A Ga-on-In substitution (next to 2 Ir) in BaIrIn4 (#51) (1 in every 16 substituted) was studied in r2SCAN, where its substitution energy equals -0.3 eV.

Within r2SCAN, SrCaGe (110) (#216) (film 5.2 angstroms in thickness) is found to have an electron affinity of 2.5 eV.

Within r2SCAN, Ti3WCo2 (101) (#123) (film 11.5 angstroms in thickness) is found to have a mean distance to the nearest neighbour of 2.512 Å, a distance between the film's outermost nuclei of 10.29 Å and a shortest distance between two atoms of 2.355 Å.

An Au-on-Ca substitution in lime (CaO) (1 in every 16 substituted) was studied in TM, where its net spin moment of the cell equals 1 μB and its largest spin moment on one atom equals 0.385 μB.